formula  space group  method  result
Ti2 Zr1  No. 187  PBEsol  V/N 18 Å³ per atom
Mg1 Mn1 Mo2 N4  No. 164  WC  density of states within about 0.4 eV of the Fermi energy 0.293 states/eV per atom; spin polarisation in the vicinity of the Fermi level 2.95 %; highest spin moment of any atom 3.217 μ_B